Calculated properties

Within r2SCAN+D3(BJ), the neutral Sn vacancy (V_{Sn}) (site 2 of 2) in trigonal Sn₄PtS₁₀ in P-3m1, no. 164 (45 atoms/cell) is found to have an average outward displacement of the defect's nearest neighbors of -0.242 Å and a maximum change in position of a host atom of 1.931 Å. Within r²SCAN, the neutral Al vacancy (V_{Al}) (site 1 of 2) in tetragonal TiRu₄Al₃ in I4/mmm, no. 139 (32 atoms/cell) is found to have an average outward displacement of the defect's nearest neighbors of -0.042 Å and a maximum change in position of a host atom of 0.055 Å. Within r²SCAN, a neutral Zn vacancy in SrPt4ZnSb in P-1 (42-atom cell) is found to have an average outward displacement of the defect's nearest neighbors of 0.064 Å and a maximum change in position of a host atom of 0.295 Å. The neutral Pd vacancy (V_{Pd}) (site 3 of 4) in tetragonal Hf₂MnPd₉ in P4/mmm, no. 123 (24 atoms/cell) was studied in r²SCAN, where its average outward displacement of the defect's nearest neighbors equals -0.034 Å and its maximum change in position of a host atom equals 0.059 Å.